Calculated properties

r2SCAN predicts that the WMoN (110) surface (I41md, No. 109) (4.5-Å-thick slab) has a work function of 4.17 eV. PBEsol predicts that the WMo2Si6 (001) surface (C222, No. 21) (6.6-Å-thick slab) has a work function of 4.31 eV. vdW-DF-C09 gives the (001) surface of NiFe (C2/m) (8.5 Å film) a work function of 3.94 eV. LDA predicts that a film, in (100) orientation, of MgSn (thickness ≈ 11 Å, indices referred to the ordered cell, Cd substituted for the outermost Mg) has a work function of 4.33 eV. PBE gives the (001) surface of HfTiSi4 (C2/m) (7.2 Å film) a work function of 4.25 eV. r2SCAN predicts that the ordered Ga0.25Al0.75As (11-20) surface (P-3m1, No. 164) (9.3-Å-thick slab) has a work function of 5.40 eV. vdW-DF2 predicts that the TiTa2 (0001) surface (P-3m1, No. 164) (11.3-Å-thick slab) has a work function of 3.47 eV. RPBE predicts that the ordered Ta0.5Nb0.5C (11-20) surface (P-6m2, No. 187) (5.5-Å-thick slab) has a work function of 3.76 eV.